First-principles data

Crystal & Case & Functional & Lowest Wiberg bond order from Hf to the ligand's phosphoryl O & max WBI(Hf–O_phosphoryl) to the ligand & WBI of the Hf–O(hydroxide) bond & Lowest Wiberg index between hafnium and an aqua ligand & max. WBI(Hf–OH2) \\
\hline
[Hf(HPO4)2(OH)(H2O)2]⁻ in aqueous solution & pentagonal bipyramidal, singlet, ligand bound by 4 phosphoryl O, protonated at phosphoryl O ×2; ligand, in any protonation state: phosphate & ωB97M-V/SMD//B3LYP-D4 with no outer waters & 0.50 & 0.52 & 0.89 & 0.31 & 0.36 \\